Computed values

crystal & case & theory & remark & principal ⁹¹Zr hyperfine value (smallest in size) [MHz] & principal ⁹¹Zr hyperfine value (middle in size) [MHz] & principal ⁹¹Zr hyperfine value (largest in size) [MHz] \\
\hline
monoclinic zirconium(IV) oxide & complex of Ga incorporated on the Zr sublattice and Al incorporated on the Zr sublattice, charge -1, spin 1/2, about C1 symmetry, nucleus: Zr with 7 O at 2.05 to 2.35 Å, 4.89 Å from the atom with the most spin & HSE06 hybrid DFT & this charge is never the stable one; the isotropic part is numerically unsure by about 3 MHz; the isotropic part lacks core polarization & -1.92 & -1.97 & -3.15 \\